## Ga7AlAs8 (F-43m, no. 216), N interstitial defect (N_i), alloy with ordered site occupancies
DFT-r2SCAN results
net atomic charge of N from Bader analysis, defect charge state +1: -1.75 e
net atomic charge of N from Bader analysis, defect charge state -1: -1.74 e